underdense amorphous InGaZnO4 of density 5.53 g/cm³, In atom (bonded to 5 O; 3.47 Å from the defect) at interstitial H (charge +1; as a hydroxyl; nearest metals Ga at 2.4 Å, In at 2.7 Å, Ga at 2.8 Å, Zn at 2.9 Å and In at 3.5 Å) by r2SCAN meta-GGA (remark: not checked against measurements; a learned potential made the glass; without the cell's charged background, about 0.2 eV higher per unit of positive charge; with the core hole its sign may differ) → In 1s XPS binding energy shift (initial-state approximation) referenced to the mean of all In sites in the defect-free film 0.22 eV, ΔEB(In 1s, initial state) with respect to the same site in the defect-free cell -0.04 eV
gaseous CH3C(CH3)2CH3 by PBE0-D3(BJ) → electric dipole moment 0.00 D, E_HOMO -8.99 eV, computed HOMO-LUMO gap (E_LUMO − E_HOMO) 8.80 eV, ZPVE 418.2 kJ/mol, standard molar entropy S°_m(298 K) 305 J/(mol K)
gaseous triethoxyarsine (As(OEt)3), C atom (bonded to 3 H and C; one of 3 alike), isolated-molecule calculation by r2SCAN ΔSCF on r2SCAN+rVV10 geometries (remark: its lab check passed, but lacked some of these elements) → carbon 1s ionisation energy referred to the vacuum level and calibrated against one measured line 290.57 eV, C 1s binding energy shift relative to C bonded to 4 H in gas-phase CH4 -0.27 eV, C 1s BE shift, initial-state part (reference: C bonded to 4 H in gas-phase CH4) 0.33 eV, final-state component ΔE_final of the C 1s shift from C bonded to 4 H in CH4 gas -0.60 eV
the reaction CH3C(CH2)NCCH3* → CH3CNC(CH2)CH2* + H* on Al-terminated θ-CuAl2(001) by r2SCAN+rVV10//rev-vdW-DF2 (remark: the same calculation in rev-vdW-DF2 missed its lab check) → Ea from the adsorbed reactant 1.40 eV
Os (space group P63/mmc), Mg on Os's site at the I2 stacking fault on (0001) by RPBE on r2SCAN geometries (remark: not checked against measurements; the reference site may not be converged) → ΔE_seg (site adjacent to the fault plane, nearest position, negative = segregation favored) -0.641 eV
silicon carbide (space group P63mc), 1/3[2-1-10](0001) slip, 4H polytype, slip between the widely spaced planes (shuffle set), 2% biaxial compressive in-plane strain by LDA on r2SCAN geometries (remark: not checked against measurements) → unstable stacking fault energy γ_usf with in-plane relaxation also allowed 3634 mJ/m²
amorphous In-Ga-Zn oxide (In:Ga:Zn = 1:4:1), O atom (bonded to 1 In and 2 Ga at 1.81 to 2.12 Å), defect-free, quenched sample 2 by r2SCAN with semicore states (remark: such values missed their lab check; a learned potential made the glass) → C_Q(¹⁷O) 5.32 MHz
pristine Cu(111) compared to a-SiO2 with a surface OH density of 4.1 per nm², initial uptake of tetrakis(ethylmethylamido)hafnium after the inhibitor acetylacetone (enol) (100 Pa; a full layer wherever it stays), precursor partial pressure 10 Pa by transition-state theory on optB88-vdW//r2SCAN+rVV10 (no better than guessing on published processes) (remark: r2SCAN+rVV10 missed its lab check on sticking probabilities; first steps on ideal surfaces, not a film's selectivity; one patch of a glass that a learned potential made; the slab has a lower form; this approach missed its lab check on selectivity; uptake on Cu(111) may be too high; uptake on SiO2 may be too high) → log10 of the uptake selectivity for Cu(111) over SiO2 (ratio of rates) at 150 °C 0.0, log10 of the uptake selectivity for Cu(111) over SiO2 (ratio of rates) at 250 °C 0.0, log10 of the uptake selectivity for Cu(111) over SiO2 (ratio of rates) at 350 °C -0.3
4H-SiC (P63mc) with Ge on 0.781% of the C sites (3.8×10²⁰ cm⁻³), periodic array of neutral dopants, site beside 4 Si (quasi-cubic), at the undoped r2SCAN lattice, site symmetry 3m, no spin-orbit coupling by LAK on r2SCAN geometries (remark: not checked against measurements; another form is close in energy, and other methods may prefer it; the valence band edge is ill-defined) → computed mean energy of the in-gap dopant band (VBM = 0) 0.20 eV, computed offset from the valence band maximum to the bottom of the in-gap dopant band 0.06 eV, computed top of the impurity band in the band gap, measured from the valence band maximum 0.45 eV, filling fraction of the dopant-induced band in the gap 100 %, fraction of the in-gap impurity band localized on Ge 24 %, in-gap IB weight on the NN atoms of Ge 17 %
bare Cu(111), reaction HfCp(NMe2)3 → C11H22HfN3* + H* (by C-H scission; HfCp(NMe2)3 = (cyclopentadienyl)tris(dimethylamido)hafnium) at a full inhibitor layer of pyridine (bound by pyridine → C5H4N* + ½ H2; 4.7 per nm²), less one molecule per cell,, 1.48 nm² cell, gas at 10 Pa by transition-state theory on optB88-vdW//r2SCAN+rVV10 (remark: not checked against measurements; a product has no bond to the surface, and might desorb; assumes that the H is carried off; with estimated vibrations) → log10 of the net turnover frequency in s⁻¹ at 150 °C, neglecting competing reactions -8.2, log10 of the net turnover frequency in s⁻¹ at 250 °C, neglecting competing reactions -7.1, log10 of the net turnover frequency in s⁻¹ at 350 °C, neglecting competing reactions -6.4
dissociative electron ionisation of an isolated AlCl(SH) molecule into AlCl⁺, neutral SH and 2 outgoing electrons by CCSD(T)//ωB97X-D3(BJ) (remark: not checked against measurements) → thermochemical reaction threshold ΔE(0 K) 11.22 eV
gaseous Re(OH)3⁻, quartet, anion of: trihydroxorhenium by r2SCAN-D4//ωB97X-D3(BJ) → ΔE_elec (doublet − quartet) 0.12 eV